Compound	Space group	Method	V/N [Å³ per atom]
Eu3Br5Cl	Imm2	r2SCAN+rVV10	31
hexagonal NSi3Ta5	P6_3/mcm, #193	PBE	15